First-principles data

[rev-vdW-DF2//r2SCAN+rVV10] fluorinated bixbyite In2O3(111), F areal density 3.4 × 10¹⁴ cm⁻², reaction In(NH2)2* + F* → In vacancy + InF(NH2)2(g) at a top In atom (originally bonded to 3 O and 3 F), A = 1.78 nm² per surface cell (remark: not checked against measurements): energy change on desorption of the etch product = 5.07 eV
[ωB97M-V//r2SCAN+rVV10] fluorinated monoclinic ZrO2(-111), with 18.0 F per nm², reaction Zr(OiPr)2* + 2 F* → Zr vacancy + ZrF2(OiPr)2(g) at a top Zr atom (originally bonded to 6 F; already out on the surface, 6.4 Å from its lattice site), in a rebuilt form of the surface, 1.33 nm² cell (remark: not checked against measurements; includes a rearrangement of the surface; the last uptake includes an O atom's return to its site; the surface has many rebuilt forms, and lower ones may exist; the surface is metastable, as it has a lower form): energy change on desorption of the etch product = 3.43 eV